Q: What does LDA give for C-substituted perovskite SrHfO3 (1 C on Hf sites per 8 formula units) (stress-free, space group P1, pseudocubic axes a ≤ b ≤ c, single domain at 0 K and fixed strain) (remark: the same calculation in r2SCAN+rVV10 missed its lab check)?
A: The average total (electronic + ionic) dielectric constant is 23.4, the static κ along the a axis is 23.4, the static permittivity ε_b is 22.2 and the c-axis static dielectric constant is 24.4.

Task: estimate the HISS result for V_P near the HfO2/InP(001) interface with In termination (4.9 Å into the InP from interface 2, the lower cation-terminated (001) face of InP against HfO2, at a site bonded to 4 In) (remark: one site in one model; shallow levels aren't counted).
Answer: thermodynamically stable charge state for E_F at the InP valence band maximum 1 e and stable defect charge state at E_F = E_C of InP -1 e

Task: estimate the r2SCAN+rVV10//rev-vdW-DF2 result for F elimination from adsorbed SiF2N(CH3)2 to adsorbed SiFN(CH3)2 on Si-terminated ZrSi2(021) (lattice axes c < a < b) (remark: not checked against measurements).
Answer: ΔE of reaction with adsorbates at infinite separation 0.05 eV

Task: estimate the r2SCAN result for Mg on Al's site next to interstitial H in wurtzite AlN (P63mc) (net spin 0 μB at charge 0 and 1 μB at charge -1, in a metastable form at charge -1) (remark: one charge is never the lowest (negative U); this method missed its lab check).
Answer: (0/-) level relative to the valence band maximum 4.42 eV and (0/-) level's depth below the conduction band minimum 0.48 eV

Task: estimate the HSE06 ΔSCF on r2SCAN+rVV10 geometries result for a C atom (bonded to 2 C and N) of intact adsorbed aniline on hydroxylated anatase TiO2(001) surface (4.7 terminal OH/nm²) (coverage 0.78 per nm²) (remark: the real surface's full reconstruction is left out).
Answer: BE(C 1s) relative to E_vac of the surface prior to adsorption (single-line experimental calibration) 291.39 eV

Task: estimate the r2SCAN ΔSCF result for the O atom (of those within 4 Å) whose 1s level changes most at an O vacancy holding one H (charge +1) in gallium zinc oxide (amorphous, 5 Ga per 1 Zn) (remark: not checked against measurements; a learned potential made the glass; without the cell's charged background, about 0.2 eV higher per unit of positive charge; some sites include a lasting rearrangement of the glass).
Answer: average O 1s binding energy shift of 24 sites with respect to the O average in the defect-free film 0.07 eV, lowest of 24 site-resolved oxygen 1s binding-energy shifts, with the oxygen mean in the defect-free film taken as zero -1.25 eV, O 1s core-level binding energy shift relative to the O average in the defect-free film (maximum over 24 sites) 1.08 eV, O 1s core-level shift (CLS) from the mean O 1s binding energy of the defect-free film, averaged over the 9 sites with 2 Ga and 1 Zn nearest neighbours -0.07 eV and mean O 1s core-level binding-energy shift over the 12 sites bonded to 3 Ga (relative to the O mean in the defect-free film) 0.29 eV

Task: estimate the B3LYP-D4/C-PCM result for the third transition state in the aqueous oxidation of the Si-Ge bond of Si(OH)3-GeH3 (a cluster model of SiGe) by H2O2 with F⁻ (3 further explicit waters, etchant at 1 mol/L, its parts already together, multistep oxidation; at this point: Ge-O forms, O-O breaks and H transfer).
Answer: Si–Ge distance to the leaving group 4.391 Å and abs(ν_imag) 498 cm^-1

Q: What does r2SCAN ΔSCF on r2SCAN+rVV10 geometries give for a C atom (bonded to 3 H and C) of intact adsorbed HNEtMe on bare (111)-oriented iridium surface (coverage 0.98 per nm²) (remark: its lab check passed, but had no case like this)?
A: The C 1s binding energy (referenced to the Fermi level, calibrated to one measured line) is 284.44 eV.